Computed values

According to DFT-HSE06, Hf₅Sb₄ (P6₃/mcm) has an elastic constant C33 of 226.1 GPa, an elastic constant C44 of 52.03 GPa, a polycrystalline Poisson's ratio ν (Hill average) of 0.314, a longitudinal sound velocity v_l (polycrystalline) of 3.991 km/s, a polycrystalline transverse sound velocity of 2.079 km/s and a Debye temperature (elastic) of 248.8 K.

At the r2SCAN+SOC level, Nb3AlN (Cmcm) shows a DOS within ~0.2 eV of E_F of 0.529 states/eV per atom.

According to HISS, Hf₆SnBi₂ (P6̄2m) (uniaxial [0001] strain of +1.5%) has a calculated VBM–CBM gap of 0.0 eV.

At the r2SCAN+D3(BJ)-ATM level, C12H4Cl4S4 (P21/c) (at 4 GPa) (remark: doubtful) shows an effective mass of electrons of 6.02 m_e.